Computed values

[r2SCAN+rVV10] a-TiO₂ with an OH site density of 4.1 sites/nm², reaction Ru(tmm)(CO)3 → Ru(tmm)(CO)2* + CO (Ru(tmm)(CO)3 = tricarbonyl(trimethylenemethane)ruthenium) at a full inhibitor layer of acetylacetone (enol) (bound by Hacac + OH* → C5H7O2* + H2O; 2.0 per nm²), 1.46 nm² periodic slab model (remark: not checked against measurements; an unconfirmed saddle; one patch of a glass that a learned potential made): ΔE‡ relative to the separated reactants = 1.28 eV, reaction barrier from the adsorbed state = 2.12 eV, inhibitor-induced shift in transition-state energy (inhibited minus uninhibited surface, each at its best site) = 0.30 eV
[r2SCAN+rVV10] TiN(111), with a full layer of O in the places of the next N, and H on one O in three, reaction O-H* + Mo(NMe2)4 → O-Mo(NMe2)3* + HNMe2 (Mo(NMe2)4 = tetrakis(dimethylamido)molybdenum), 0.93 nm² cell (remark: this method missed its lab check on barriers; from a constrained structure, not a true saddle): ΔE‡ relative to the separated reactants = -1.08 eV
[PBE0-D3(BJ) on r2SCAN+rVV10 geometries] methylated silica glass (SiCOH) with equal numbers of methyl groups and Si atoms (simulation cell Si₂₂C₂₂O₃₃H₆₆), reaction Si-CH3 + HF → Si-F + CH4 of one molecule with one Si-CH3 bond, for one 1.86 Å Si–C bond selected for low transition-state energy, attacked Si coordinated by 2 O and 2 C, leaving C by 3 H and 1 Si, at 110°, 111° and 112° to the breaking bond (remark: barely checked against measurements; the glass is a bond-switching model; probably about 0.2 eV too low, to judge by coupled cluster on molecules): ΔE‡ (relative to the separated gas molecule and glass) = 1.43 eV, transition-state energy above the molecule's lowest state beside the bond = 1.88 eV
[optB88-vdW//r2SCAN+rVV10] clean Cu(111) surface, reaction Hf(NMe2)4 → C8H23HfN4* + H* (by C-H scission; Hf(NMe2)4 = tetrakis(dimethylamido)hafnium) at a full inhibitor layer of butylamine (bound by BuNH2 → C4H10N* + ½ H2; 6.1 per nm²), 1.48 nm² periodic slab model (remark: not checked against measurements; a surface atom is drawn up, over an unknown barrier; from a constrained structure, not a true saddle): ΔE‡ relative to the separated reactants = 3.59 eV, reaction barrier from the adsorbed state = 4.24 eV
[rev-vdW-DF2//r2SCAN+rVV10] amorphous SiO2 with 4.1 OH per nm², reaction [C2H3O2]* + Mo(C6H6)2 → [C2H3O2]Mo(C6H6)* + C6H6 at a full inhibitor layer of acetic acid (bound by AcOH + OH* → C2H3O2* + H2O; 3.4 per nm²), less one molecule per cell,, 1.45 nm² cell (remark: not checked against measurements; a structure isn't fully relaxed; from a constrained structure, not a true saddle; one patch of a glass that a learned potential made; the slab has a lower form): ΔE‡ relative to the separated reactants = 1.21 eV
[rev-vdW-DF2 on r2SCAN+rVV10 geometries] organosilicate glass (SiCOH) with one methyl group to three Si (modelled as Si30C10O55H30), reaction Si-O + H2O → Si-OH + H-O of one molecule with one Si-O bond, at one 1.62 Å bond picked for a low transition state, with the attacked Si bonded to 4 O, and the leaving O to 2 Si at an angle of 122° to the bond (remark: barely checked against measurements; the glass is a bond-switching model; probably about 0.2 eV too low, to judge by coupled cluster on molecules): ΔE‡ (relative to the separated gas molecule and glass) = 0.56 eV, transition-state energy above the molecule's lowest state beside the bond = 0.94 eV
[r2SCAN+rVV10] clean Co(0001) surface, reaction [C2H5O]* + Hf(NMe2)4 → NMe2* + [C2H5O]Hf(NMe2)3 (Hf(NMe2)4 = tetrakis(dimethylamido)hafnium) at a full inhibitor layer of ethanol (bound by EtOH → C2H5O* + ½ H2; 5.4 per nm²), 1.47 nm² periodic slab model (remark: not checked against measurements; an unconfirmed saddle): ΔE‡ relative to the separated reactants = 1.31 eV, reaction barrier from the adsorbed state = 1.98 eV
[r2SCAN+rVV10] phosphorus-doped oxide (PSG) with 1 P per 8 Si (Si₃₂P₄O₇₄ cell), reaction P=O + NH3 → P(NH2)-OH of one molecule with one P=O bond, selected typical bond: 1.46 Å, bonds from target P to O: 1.46, 1.55, 1.57 and 1.58 Å, coordination of the double-bond O: 1 P (remark: barely checked against measurements; the glass is a bond-switching model; probably about 0.2 eV too low, to judge by coupled cluster on molecules): ΔE‡ (relative to the separated gas molecule and glass) = 1.49 eV
[r2SCAN+rVV10] a-Al₂O₃ with an OH site density of 7.2 sites/nm², reaction O-H* + SiH3Me → O-SiH2Me* + H2 (SiH3Me = methylsilane), 1.11 nm² periodic slab model (remark: this method missed its lab check on barriers; a higher saddle may lie on the way; one patch of a glass that a learned potential made; other bonds change too; the slab has a lower form): ΔE‡ relative to the separated reactants = 0.16 eV
[r2SCAN on r2SCAN+rVV10 geometries] amorphous Si4O5N2, reaction Si-O + NH3 → Si-NH2 + H-O of one molecule with one Si-O bond, at one 1.65 Å bond picked for a low transition state, with the attacked Si bonded to 2 O and 2 N, and the leaving O to 2 Si at an angle of 91° to the bond (remark: barely checked against measurements; a learned potential made the glass; probably about 0.2 eV too low, to judge by coupled cluster on molecules): ΔE‡ (relative to the separated gas molecule and glass) = 0.50 eV, transition-state energy above the molecule's lowest state beside the bond = 0.59 eV
[rev-vdW-DF2//r2SCAN+rVV10] Si₃N₄ (amorphous, surface F: 4.3 nm⁻², surface NH: 4.3 nm⁻²), etch step (*N)2SiF2 + HF(g) + NH3(g) → (*N)SiF3 + *NH + NH3(g) (HF breaking the Si-N back bond, with NH3 as the proton's relay; once the site has reacted with 1 HF), attack on the 1.72 Å bond of the Si with pre-reaction bonds to F (1.58, 1.58 Å) and N (1.72, 1.74 Å), in a cell of 1.16 nm² (remark: r2SCAN+rVV10 missed its lab check on barriers; a higher saddle may lie on the way; its edge-sharing tetrahedra may be unusually reactive; one patch of a glass that a learned potential made; one site of one small amorphous model; the surface is metastable, as it has a lower form): saddle-point energy relative to the separated-reactant asymptote = -0.45 eV, ΔE‡_rev (adsorbed products → TS) = 0.87 eV
[optB88-vdW//r2SCAN+rVV10] clean Ru(0001) surface, reaction Ru(EtCp)2 → C14H17Ru* + H* (by C-H scission; Ru(EtCp)2 = bis(ethylcyclopentadienyl)ruthenium) at a full inhibitor layer of C6H6 (bound by C6H6 → C6H6*; 2.5 per nm²), 1.57 nm² periodic slab model (remark: not checked against measurements; includes a rearrangement of the surface; the inhibitors move aside, over an unknown barrier): ΔE‡ relative to the separated reactants = 0.72 eV, reaction barrier from the adsorbed state = 1.68 eV, inhibitor-induced shift in transition-state energy (inhibited minus uninhibited surface, each at its best site) = 2.40 eV, adsorbed-product state energy with respect to the isolated reactants = 0.02 eV
[HSE06-D3(BJ)//r2SCAN+rVV10] Cu₂O(100) model of the Cu native oxide, with 5.6 bridging OH sites per nm², reaction O-H* + Ru(tmm)(CO)3 → O-Ru(CO)3(tmm·H)* (Ru(tmm)(CO)3 = tricarbonyl(trimethylenemethane)ruthenium) at a full inhibitor layer of ethanol (bound by EtOH + OH* → C2H5O* + H2O; 5.6 per nm²), less one molecule per cell,, 1.43 nm² periodic slab model (remark: not checked against measurements): ΔE‡ relative to the separated reactants = 1.68 eV, reaction barrier from the adsorbed state = 2.36 eV, inhibitor-induced shift in transition-state energy (inhibited minus uninhibited surface, each at its best site) = 1.37 eV, adsorbed-product state energy with respect to the isolated reactants = 1.14 eV
[r2SCAN+rVV10] bare Mo(110), reaction SiH3(NiPr2) → SiH2(NiPr2)* + H* (SiH3(NiPr2) = (diisopropylamino)silane) at a full inhibitor layer of butanethiol (bound by BuSH → C4H9S* + ½ H2; 5.9 per nm²), 1.54 nm² cell (remark: not checked against measurements; the inhibitors move aside, over an unknown barrier; the top may be a constrained point on the way into the layer): ΔE‡ relative to the separated reactants = 3.07 eV
[rev-vdW-DF2//r2SCAN+rVV10] a-HfO₂ with an OH site density of 6.7 sites/nm², reaction Hf(NMe2)4 → HfC8H24N4(H)* (in which the surface's O-H bond parts, with what it took from the surface in brackets; Hf(NMe2)4 = tetrakis(dimethylamido)hafnium) at a full inhibitor layer of hexamethyldisilazane (bound by SiMe3(NHSiMe3) + H* → SiC3H9* + SiC3H11N; 2.5 per nm²), 1.19 nm² periodic slab model (remark: not checked against measurements; one patch of a glass that a learned potential made): ΔE‡ relative to the separated reactants = -0.27 eV, reaction barrier from the adsorbed state = 0.41 eV, inhibitor-induced shift in transition-state energy (inhibited minus uninhibited surface, each at its best site) = 1.60 eV
[optB88-vdW//r2SCAN+rVV10] amorphous WO3 with 4.1 OH per nm² (a model of tungsten's native oxide), reaction O-H* + Ru(PhEt)(Et-chd) → O-Ru(Et-chd)(PhEt·H)* (Ru(PhEt)(Et-chd) = (1-ethyl-1,4-cyclohexadiene)(ethylbenzene)ruthenium), 1.46 nm² cell (remark: r2SCAN+rVV10 missed its lab check on barriers; a lower path may exist; one patch of a glass that a learned potential made): ΔE‡ relative to the separated reactants = -0.65 eV, highest energy barrier from a minimum lying on the path itself = 1.19 eV
[rev-vdW-DF2 on r2SCAN+rVV10 geometries] SiO₂ (amorphous, Si:OH = 6:1, model formula Si₃₆O₇₅H₆), reaction Si-O + H2 → Si-H + H-O of one molecule with one Si-O bond, one representative site, d(Si–O) = 1.62 Å, ∠Si–O–Si = 131°, attacked Si bound to 4 O, leaving O to 2 Si (remark: barely checked against measurements; the glass is a bond-switching model; probably about 0.2 eV too low, to judge by coupled cluster on molecules): ΔE‡ (relative to the separated gas molecule and glass) = 2.53 eV, transition-state energy above the molecule's lowest state beside the bond = 2.06 eV
[rev-vdW-DF2//r2SCAN+rVV10] hydroxylated monoclinic ZrO₂(1̄11) facet bearing 4.5 bridging OH groups per square nanometer, reaction [C5H7O2]* + Hf(NMe2)4 → NMe2* + [C5H7O2]Hf(NMe2)3* (Hf(NMe2)4 = tetrakis(dimethylamido)hafnium) at a full inhibitor layer of acetylacetone (enol) (bound by Hacac + OH* → C5H7O2* + H2O; 3.0 per nm²), 1.33 nm² periodic slab model (remark: not checked against measurements; from a constrained structure, not a true saddle): ΔE‡ relative to the separated reactants = 3.71 eV, reaction barrier from the adsorbed state = 4.21 eV
[rev-vdW-DF2//r2SCAN+rVV10] H-covered GaN(0001), reaction SiH2(g) + H* → SiH3* (insertion in a surface bond) at a surface Ga atom, H on three top atoms in four, 1.05 nm² cell (remark: not checked against measurements; a structure isn't fully relaxed): ΔETS with reactants at infinite separation as reference = -1.26 eV
[PBE0-D3(BJ) on r2SCAN+rVV10 geometries] organosilicate glass (SiCOH) with two methyl groups to three Si (modelled as Si27C18O45H54), reaction Si-CH3 + H2S → Si-SH + CH4 of one molecule with one Si-CH3 bond, at one 1.84 Å bond picked as typical, with the attacked Si bonded to 3 O and 1 C, and the leaving C to 3 H and 1 Si at angles of 111°, 111° and 111° to the bond (remark: barely checked against measurements; the glass is a bond-switching model; probably about 0.2 eV too low, to judge by coupled cluster on molecules): ΔE‡ (relative to the separated gas molecule and glass) = 2.29 eV, transition-state energy above the molecule's lowest state beside the bond = 2.42 eV
[r2SCAN on r2SCAN+rVV10 geometries] amorphous Zr2Al2O7, reaction Al-O + NH3 → Al-NH2 + H-O of one molecule with one Al-O bond, at one 1.85 Å bond picked for a low transition state, with the attacked Al bonded to 5 O, and the leaving O to 1 Al and 3 Zr at angles of 91°, 101° and 110° to the bond (remark: barely checked against measurements; a learned potential made the glass; other bonds change too; probably about 0.2 eV too low, to judge by coupled cluster on molecules; the search is unsure in glasses with a metal; the attacked bond doesn't fully break): ΔE‡ (relative to the separated gas molecule and glass) = 1.39 eV, transition-state energy above the molecule's lowest state beside the bond = 1.37 eV
[PBE0-D3(BJ) on r2SCAN+rVV10 geometries] hydrogenated amorphous silicon nitride (a-SiN:H, 20 at.% H, Si₄₄N₆₂H₂₆ supercell), reaction Si-H + H2 → Si-H + H2 of one molecule with one Si-H bond, attack at Si bearing 1 H and 3 N, leaving H attached to 1 Si, at one 1.49 Å bond selected for a low-energy TS (remark: barely checked against measurements; the glass is a bond-switching model; other bonds change too; probably about 0.2 eV too low, to judge by coupled cluster on molecules): ΔE‡ (relative to the separated gas molecule and glass) = 2.06 eV, transition-state energy above the molecule's lowest state beside the bond = 2.15 eV
[rev-vdW-DF2 on r2SCAN+rVV10 geometries] amorphous AlN, reaction Al-N + H2 → Al-H + H-N of one molecule with one Al-N bond, at one 2.04 Å bond picked for a low transition state, with the attacked Al bonded to 4 N, and the leaving N to 4 Al at angles of 87°, 114° and 116° to the bond (remark: barely checked against measurements; a learned potential made the glass; probably about 0.2 eV too low, to judge by coupled cluster on molecules; the search is unsure in glasses with a metal): ΔE‡ (relative to the separated gas molecule and glass) = 0.84 eV, transition-state energy above the molecule's lowest state beside the bond = 0.40 eV
[ωB97M-V//r2SCAN+rVV10 with a CCSD(T) cluster correction] H-passivated Ge(100)-2×1 with each dimer atom bonded to one H, reaction Ge-H* + GeH4 → Ge-GeH3* + H2, 1.28 nm² periodic slab model (remark: r2SCAN+rVV10 missed its lab check on barriers; other bonds change too): ΔE‡ relative to the separated reactants = 2.09 eV
[RPBE//r2SCAN+rVV10] fluorinated ZnO(101̄0) in the wurtzite structure, 11.9×10¹⁴ F/cm², ligand transfer F* + Zn(C2H5)2 → C2H5* + ZnF(C2H5), which hands C2H5 to a top Zn atom (originally bonded to 4 F and 1 O), in-plane supercell area: 1.34 nm2 (remark: r2SCAN+rVV10 missed its lab check on barriers; other bonds change too; the saddle may be that of another motion; the surface is metastable, as it has a lower form; this method's largest rise lies between other states): saddle-point energy relative to the separated reactants = 0.77 eV, reverse reaction barrier with an intermediate as the initial state = -0.02 eV
[PBE0-D3(BJ) on r2SCAN+rVV10 geometries] hydrogenated amorphous SiCN with 39 atomic percent hydrogen (simulated as Si₃₆N₂₂C₂₈H₅₄), reaction Si-CH3 + CH3OH → Si-OCH3 + CH4 of one molecule with one Si-CH3 bond, lowest identified by screening such bonds (remark: barely checked against measurements; the glass is a bond-switching model; probably about 0.2 eV too low, to judge by coupled cluster on molecules): ΔE‡ (relative to the separated gas molecule and glass) = 1.31 eV
[r2SCAN+rVV10] clean W(110) surface, reaction Hf(NMe2)4 → Hf(NMe2)3* + NMe2* (Hf(NMe2)4 = tetrakis(dimethylamido)hafnium) at a full inhibitor layer of butylphosphonic acid (bound by BuPO3H2 → PC4H10O3* + ½ H2; 5.4 per nm²), less one molecule per cell,, 1.48 nm² periodic slab model (remark: not checked against measurements; from a constrained structure, not a true saddle; the inhibitors move aside, over an unknown barrier; the reference layer relaxed to a lower form): ΔE‡ relative to the separated reactants = 7.43 eV, reaction barrier from the adsorbed state = 8.16 eV, inhibitor-induced shift in transition-state energy (inhibited minus uninhibited surface, each at its best site) = 11.02 eV
[rev-vdW-DF2 on r2SCAN+rVV10 geometries] non-crystalline SiOₓ of composition x = 1.5 (Si₄₄O₆₆ cell), reaction Si-O + H2O → Si-OH + H-O of one molecule with one Si-O bond, for one 1.63 Å Si–O bond selected for low product energy, attacked Si coordinated by 4 O, leaving O by 2 Si, Si–O–Si angle 153° (remark: barely checked against measurements; the glass is a bond-switching model; probably about 0.2 eV too low, to judge by coupled cluster on molecules): ΔE‡ (relative to the separated gas molecule and glass) = 0.87 eV, transition-state energy above the molecule's lowest state beside the bond = 1.40 eV
[r2SCAN on r2SCAN+rVV10 geometries] amorphous H₁₂Si₁₀₈ (a-Si:H, 10 at.% H), reaction Si-H + H2O → Si-OH + H2 of one molecule with one Si-H bond, at one 1.5 Å bond picked for a low product, with the attacked Si bonded to 1 H and 3 Si, and the leaving H to 1 Si (remark: barely checked against measurements; a learned potential made the glass; some cells of the glass have a lower form; probably about 0.2 eV too low, to judge by coupled cluster on molecules): ΔE‡ (relative to the separated gas molecule and glass) = 1.43 eV